the reactant complex of the gas-phase insertion TaI5 + SiHCl → Ta(SiHClI)I4, singlet by ωB97X-D3(BJ) → Ta-I internuclear distance for the bond broken in going from reactants to products 2.82 Å, Mayer bond index of the Ta-I bond that the reaction cleaves 0.69, Ta–Si distance (bond formed in the reaction) 3.26 Å, Mayer bond order of the Ta–Si bond formed in the reaction 0.23, Si–I distance (bond formed in the reaction) 2.64 Å, Mayer bond order of the Si–I bond formed in the reaction 0.74
bond scission of adsorbed CCCH₂O that gives CCCHO* and H* on iridium (100) by optB88-vdW//rev-vdW-DF2 (remark: not checked against measurements) → energy of reaction with all species adsorbed separately -0.30 eV
a free-standing (001) film of 6 cation layers cut from monoclinic (P21/c) ZrO2, 2×1 cell, bare, doped with 2 Y for Zr and 1 O vacancy per 54 Å² cell, dopants in the second cation layer by r²SCAN+rVV10 (remark: not checked against measurements; includes a lasting rearrangement of the host) → mean effective coordination number (ECoN) of Y 5.95, mean Y–ligand bond length 2.288 Å, average Bader charge on the yttrium atoms 2.25 e, shortest Y–Y distance 4.85 Å, min. V_O–Y spacing 2.09 Å, bond-vector change averaged over bonds far from the dopants 0.02 Å
β-Si3N4(0001) with 6.0 NH2 and 6.0 NH per nm², after 6.0 exchanges per nm² of NH2 for Cl, one impact of a neutral 25 eV Ar atom, incident along the normal, on a line that passes 0.08 Å from H 0.7 Å above the top and 0.49 Å from N 0.1 Å below the top, slab at 0 K, depths below the host's highest atom, negative above it by r²SCAN molecular dynamics (remark: one trajectory, not a mean) → change in potential energy ΔU at t = 240.3 fs 7.36 eV, change in potential energy ΔU at t = 280.3 fs 6.98 eV
amorphous InGaZnO₄ generated with a cooling rate of 3 K/ps, O atom (neighbours Ga at 2.11 Å (which has 5 O), In at 2.16 Å (5 O), In at 2.18 Å (5 O), In at 2.20 Å (6 O); 3.09 Å from the defect) at an O vacancy (charge +2; the missing O was bonded to 1 Ga and 2 Zn; nearest metals Zn at 2.1 Å, Ga at 2.1 Å, Zn at 2.9 Å, In at 2.9 Å and Ga at 3.1 Å) by DFT-r2SCAN (remark: not checked against measurements; a learned potential made the glass; includes a lasting rearrangement of the glass; without the cell's charged background, about 0.2 eV higher per unit of positive charge; with the core hole its sign may differ) → initial-state O 1s core-level binding energy shift relative to the O average in the defect-free film -0.12 eV, ΔEB(O 1s, initial state) with respect to the same site in the defect-free cell -0.55 eV
I adsorbed on clean Rh(111), coverage 8.0 nm⁻², removal of one surface atom as RhI(g), cell area 0.75 nm² by r²SCAN+rVV10 (remark: not checked against measurements; an upper bound; r2SCAN+rVV10's magnetism here may be an artefact) → ΔE_rem (minimum over sites found, any ligands supplied by the surface) 4.94 eV
amorphous In-Ga-Zn-O (In:Ga:Zn = 3:1:1), metal with a share of the trapped electrons at an O vacancy holding one H (charge -1; with two electrons trapped on metals) by HSE06 ΔSCF on r²SCAN geometries (remark: not checked against measurements; a learned potential made the glass; most sites may ionize in a larger cell; some sites aren't minima in HSE06; some sites include a lasting rearrangement of the glass; most sites are probably less stable than at charge +1) → Ga 2p binding energy shift scatter (1σ, 14 sites where the selected atom is Ga) 0.33 eV
wurtzite AlN (P6₃mc), Ta(Al) center, spin state with total moment 0 μB for defect charge +2 and 1 μB for defect charge +1 by DD-r²SCAN → (2+/1+) thermodynamic transition level above the valence band edge 3.79 eV, (2+/1+) thermodynamic transition level below the conduction band edge 2.85 eV
monoclinic ZrO₂, (Oᵢ + Ti(Zr)) complex, ground-state structure at each charge state q by DFT-r2SCAN (remark: not checked against measurements) → lowest principal value of the force dipole tensor at defect charge q = 0 (positive when it dilates the crystal) -9.5 eV, middle principal value of the elastic dipole tensor Pij at q = 0 (positive = expands the crystal) 3.1 eV, maximum eigenvalue of the elastic dipole tensor Pij for q = 0 (positive = expansive) 8.1 eV
the reactant complex of the gas-phase protolysis PtClF(CO)2 + HF → PtF2(CO)2 + HCl, singlet by ωB97X-D3(BJ) → H–Cl distance (bond formed in the reaction) 4.34 Å, Mayer bond order of the H–Cl bond formed in the reaction 0.00
Si-N cleavage by F⁻(aq) + NH₄⁺(aq) in Si(OH)F₂-NHSiH₃ (SiN cluster model), associative route in 1 M pre-associated etchant with 3 extra explicit solvent waters by r²SCAN-D4/SMD//B3LYP-D4 (remark: this method missed its lab check) → ΔG_TS4 relative to the sum of the isolated reactants (Si-N scission, T = 25 °C) 11.1 kJ/mol, ΔG of the product complex vs. separated reactants (25 °C) -37.2 kJ/mol
interstitial H near the interface of amorphous Al2O3 on ZnO(11-20), within amorphous Al₂O₃, 1.8 Å off interface 1, attached to 1 O in charge state q = +1, to 1 Al in charge state q = -1 by HISS (remark: one site in one model; a metastable level in HSE06; the same calculation in HSE06 missed its lab check) → ε(0/-1) − E_VBM, ZnO 2.22 eV
Cu (Fm-3m), (100) cleavage with Li replacing Cu atoms at the fracture plane, Li areal density 3.92 nm⁻², i.e. 1 per 4 in-plane primitive cells, uncharged cell, interlayer spacing 1.79 Å at the cut by DFT-r2SCAN → energy per unit area to pull the two half-crystals rigidly apart by 2.2 Å 2.876 J/m², rigid separation energy in the large-separation limit 3.224 J/m²
4H-SiC, pair made of vanadium on the silicon site and a carbon-on-silicon antisite defect, 4H polytype, charge 0, spin 1/2, on the quasi-cubic site of Si and the quasi-cubic site of Si, about C1 symmetry, nucleus: V with 4 C at 1.96 to 1.99 Å, part of the defect and with the most spin by PBEsol on HSE06 geometries (remark: transition-metal guests' couplings missed their lab check; the orbital term is left out, and may be large) → Fermi contact contribution to the ⁵¹V hyperfine coupling -49.6 MHz, vanadium-51 axial hyperfine parameter b (with A∥ = a + 2b) 75.8 MHz
cubic Y2O3 (Ia-3), Ca on Y's site next to Si on Y's site, in its lowest form at each charge by DFT-HSE06 (remark: the supercell may bias an open shell's anisotropy; not checked against measurements) → shift of the defect formation energy on -1.5% hydrostatic volume change, q = +1, Fermi level pinned at the valence band maximum -120 meV, shift of the defect formation energy on +1.5% hydrostatic volume change, q = +1, Fermi level pinned at the valence band maximum 101 meV, formation energy relative to the unstrained crystal at -2% biaxial strain in the (001) plane, most stable orientation, defect charge +1, Fermi energy at the valence band edge -255 meV, formation energy relative to the unstrained crystal at +2% biaxial strain in the (001) plane, most stable orientation, defect charge +1, Fermi energy at the valence band edge 81 meV, formation energy at -1% strain under [110] uniaxial stress relative to the unstrained crystal, charge state +1, energetically most favourable orientation, Fermi level at the valence band maximum -64 meV, formation energy at +1% strain under [110] uniaxial stress relative to the unstrained crystal, charge state +1, energetically most favourable orientation, Fermi level at the valence band maximum 10 meV
sapphire (Al₂O₃), Ta(Al) center, spin state with total moment 0 μB for defect charge +2 and 1 μB for defect charge +1 by HISS (remark: the carrier changes its orbital on the way; such barriers missed their lab check, and real ones can be far lower) → Marcus activation energy for electron capture by the defect in charge state +2 2.02 eV
C substituting for Si close to the interface between SiO₂ and 4H-SiC(1-100), 2.7 Å deep in the a-SiO₂ layer measured from interface 1, bonded to 4 O by HISS (remark: one site in one model; shallow levels aren't counted) → q (stable for all EF in the 4H-SiC gap) 0.00 e
Sr/W co-doped tetragonal HfO₂ (P42/nmc) with 6.25% Sr and 6.25% W on the cation sites, zero stress, one Hf₂₈Sr₂W₂O₆₄ special quasirandom structure (SQS) by r²SCAN+rVV10 (remark: the tetragonal cell is distorted, and is tetragonal only on average) → volume per cation site 33.74 Å³
CdTe (F-43m) with Li on 3.12% of the Cd sites (4.5×10²⁰ cm⁻³), periodic array of neutral dopants, at the undoped r2SCAN+rVV10 lattice, no spin-orbit coupling by DFT-r2SCAN (remark: the same calculation in HSE06 missed its lab check) → shift of the absorption edge to higher energy 0.306 eV, optical effective mass of holes m*_opt 0.634 m0, unscreened plasma frequency 0.991 eV
the aqueous cleavage of the Si-C bond of SiF3-CH2OH (a cluster model of a low-k film, as made or after a plasma) by HF, 3 further explicit waters, etchant at 1 mol/L, associative path by DLPNO-CCSD(T)/CBS//B3LYP-D4 plus ωB97M-V/SMD solvation (remark: this method missed its lab check; the change with temperature is unreliable) → log10 of the pseudo-first-order Eyring rate constant per bond in s⁻¹ at 80 °C and 1 mol/L etchant -8.2
overall reaction MoF₅ (g) + 5 Al(CH₃)₃ (g) → Mo (s) + 5 Al(CH₃)₂F (g) + 5/2 C₂H₆ (g) by ωB97M-V with measured sublimation enthalpies (remark: this method missed its lab check) → reaction enthalpy at 298 K -9.02 eV
pristine (-111) facet of m-HfO₂, C atom (bonded to N and 2 C; one of 2 alike) of intact adsorbed benzotriazole, at a coverage of 0.76/nm² by HSE06 ΔSCF on r²SCAN+rVV10 geometries (remark: its lab check passed, but had no case like this; at best metastable, as a reacted form is lower) → C 1s binding energy (referenced to the vacuum level of the adsorbate-free surface, calibrated to one measured line) 292.06 eV
diamond-cubic Ge (Fd-3m), Bᵢ center, defects of charge -1 at 1 × 10²⁰ cm⁻³, no scattering by free electrons or holes by r²SCAN + T-matrix and Boltzmann transport (remark: this method missed its lab check on dopants that give free carriers; rough, as its electronic state depends on the k-points) → lattice thermal conductivity κL at 200 K 37.6 W/m·K, lattice thermal conductivity κL at 400 K 23.1 W/m·K, lattice thermal conductivity κL at 600 K 17.0 W/m·K
otherwise clean adatom-reconstructed Ge(111)-2×2 surface, reaction Cl* + H* → HCl(g) (recombinative desorption) at an adatom and the nearest rest atom (Ge-Cl and Sn-H), surface supercell of 1.66 nm² by HSE06-D3(BJ)//r²SCAN+rVV10 (remark: r2SCAN+rVV10 missed its lab check on barriers) → reaction barrier 1.18 eV, reverse activation energy from the adsorbed products 0.37 eV
amorphous In-Ga-Zn oxide (In:Ga:Zn = 10:1:1), In atom (bonded to 6 O; 3.49 Å from the defect) at interstitial H (charge -1; as H on metal; nearest metals In at 1.8 Å, Zn at 2.7 Å, In at 2.9 Å, In at 3.3 Å and Ga at 3.3 Å) by DFT-r2SCAN (remark: such values missed their lab check, which had only other elements; a learned potential made the glass; the structure isn't a minimum in HSE06; usually not the lowest form at this charge) → ¹¹⁵In NQCC (C_Q) -395 MHz, asymmetry ηQ of the quadrupole coupling tensor 0.37
amorphous In-Ga-Zn-O (In:Ga:Zn = 2:1:3), O atom (bonded to 2 In and 2 Zn; 3.79 Å from the defect) at an O vacancy holding one H (charge +1; as H on metal; the missing O was bonded to 3 In and 1 Zn; nearest metals In at 2.0 Å, Zn at 2.3 Å, In at 2.4 Å, In at 2.5 Å and Zn at 2.8 Å) by LAK on r²SCAN geometries (remark: such values missed their lab check; a learned potential made the glass) → oxygen-17 quadrupolar coupling C_Q 3.04 MHz
amorphous SiOₓ with x = 1.75 (modelled as Si40O70), reaction Si-Si + HBr → Si-Br + H-Si of one molecule with one Si-Si bond, at one 2.32 Å bond picked as typical, with the attacked Si bonded to 3 O and 1 Si, and the leaving Si to 2 O and 2 Si at angles of 106°, 106° and 117° to the bond, in the product by r²SCAN+rVV10 (remark: the glass is a bond-switching model; other bonds change too) → Si(attacked)–Si(leaving) distance 3.08 Å, separation between the Si under attack and the incoming molecule's Br 2.32 Å, distance d(Br–H) between the molecule's Br and the H being transferred 2.66 Å, distance between the leaving Si and the transferred H 1.52 Å
HfF₄ (100) surface, ligand transfer F* + WCl6 → Cl* + WFCl5, which hands Cl to a top Hf atom (originally bonded to 6 F), cell area 1.52 nm² by HSE06-D3(BJ)//r²SCAN+rVV10 (remark: not checked against measurements) → lowest bound-state energy found, referenced to the separated reactants -1.02 eV, reaction energy from the deepest bound state found to the separated products 1.04 eV
an As vacancy near the interface of Al2O3 on In0.5Ga0.5As(110), 3.1 Å into the In0.5Ga0.5As from interface 1, the upper (110) face of In0.5Ga0.5As against Al2O3, at a site bonded to 2 Ga + 2 In by DFT-HSE06 (remark: one site in one model; one charge is only metastable; includes a wider rearrangement of the stack; not converged with the cell's size; this method missed its lab check; includes rebonding) → offset ΔQ of the potential energy minima in the configuration coordinate diagram, -1/-3 15.6 amu^½ Å
HfZrO4 (Pc), Mg on Hf's site next to Ta on Hf's site, polar orthorhombic phase, Hf and Zr in alternate (001) planes, charge 0, spin 1/2, about C1 symmetry, nucleus: Ta with 7 O at 1.87 to 2.26 Å, part of the defect, 3.76 Å from the atom with the most spin by PBEsol on HSE06 geometries (remark: transition-metal guests' couplings missed their lab check; the isotropic part lacks core polarization) → ¹⁸¹Ta anisotropic hyperfine parameter b (A∥ = a + 2b) -0.30 MHz
In-Ga-O in the amorphous phase (In:Ga at. ratio 1:2), In atom (bonded to 5 O; 3.19 Å from the defect) at interstitial H (charge +1; as a hydroxyl; nearest metals Ga at 2.5 Å, In at 2.6 Å, Ga at 2.7 Å, Ga at 2.8 Å and In at 3.2 Å) by DFT-r2SCAN (remark: such values missed their lab check, which had only other elements; a learned potential made the glass) → ¹¹⁵In NQCC (C_Q) 210 MHz, asymmetry ηQ of the quadrupole coupling tensor 0.75
c-In₂O₃, vanadium on the indium site, charge 0, spin 1, on the In site with 6 O at a mean 2.19 Å, about C2 symmetry, nucleus: In with 6 O at 2.12 to 2.25 Å, 3.35 Å from the atom with the most spin, mean of 2 alike by DD-PBE0 on HSE06 geometries (remark: the isotropic part lacks core polarization) → ¹¹⁵In isotropic hyperfine constant 44.0 MHz, anisotropic ¹¹⁵In hyperfine interaction constant b (A∥ = a + 2b) 0.82 MHz